Task: estimate the HSE06 ΔSCF result for a Si atom (bonded to 1 H at 1.78 Å and 4 C at 1.89 to 1.95 Å; bonded to the added H; 6.8 Å into the 4H-SiC from the interface) at interstitial H (charge -1; 6.8 Å into the 4H-SiC from the interface) in a stack of nitrided SiO2/4H-SiC(11-20) (remark: atoms' shifts narrowly missed their lab check; one small model of the interface; the frozen core made Si's shifts 12% too large in test molecules).
Answer: Si 2p binding energy shift with respect to the same atom without the defect -0.57 eV